Computed values

r²SCAN+U gives NiGaAlO$_4$ (Imma) a B$_0$ of 219 GPa.

r2SCAN gives YMnNiGe$_2$ (I-4m2) a B$_0$ of 111 GPa.

r2SCAN gives FeB-type EuCu a B$_0$ of 38 GPa.

r²SCAN+U gives HfV$_3$O$_9$ (Cc) a B$_0$ of 37 GPa.